Task: estimate the DFT (PBEsol) result for ordered Ge₀.₅Sn₀.₅S₀.₇₅Se₀.₂₅ (Pm, no. 6).
Answer: average distance from Ge to its 6 nearest neighbors 2.749 Å